Simulation summary

Within HSE06 on r²SCAN geometries, the recoil ejection of Si from the surface of (111)-oriented Si slab with each top Si atom singly terminated by H (kick along the outward normal to the Si atom, which has 4 Si-Si bonds to the surface and lies 2.26 Å below the highest atom, 1.15 nm² cell at 0 K) (remark: the same calculation in r2SCAN missed its lab check on differences between elements' cohesive energies) is found to have a rigid dissociation energy for loss of neutral Si (no atoms relaxed) of 9.51 eV.